Simulation summary

Ti2SiGe in Pmmm; AM05 (remark: doubtful: it includes the strain energy of another functional's geometry); formation enthalpy -0.58 eV atom⁻¹
KScO2 in R-3m, rhombohedral; PBE; formation enthalpy -2.76 eV atom⁻¹
Cs2TlMnF6 in Fm-3m, cubic; PBEsol; formation enthalpy -2.45 eV atom⁻¹
Mn2SiWO7 in Cm; PBEsol; formation enthalpy -2.07 eV atom⁻¹
CaAl2TiO6 in I-42m, tetragonal; PBE; formation enthalpy -2.81 eV atom⁻¹
WReS2Se2 in P3m1, trigonal; vdW-DF-C09; formation enthalpy -0.53 eV atom⁻¹
PbZnSeTe in R3m, rhombohedral; PBE+D3(BJ); formation enthalpy -0.37 eV atom⁻¹
Mn6Mg2CN in P4/mmm, tetragonal; PET-OMat-S (machine-learned potential); formation enthalpy -0.13 eV atom⁻¹